First-principles data

We ran RPBE on a near-interface Si dangling bond backed by three Si, HfSiO₄ on Si(001) (0.5 Å into the Si from interface 2, the lower (001) face of Si against HfSiO4, total charge 0, reaction: Si• + HCl → Si-Cl + H) (remark: one path at one site in one model; the released atom ends up bonded, not free; not checked against measurements) and found that its relative energy of the initial state (zero: separated neutral dangling bond and HCl gas molecule) is 0.94 eV and its energy of the reaction-path end point relative to the neutral dangling bond and HCl at infinite separation is -0.22 eV.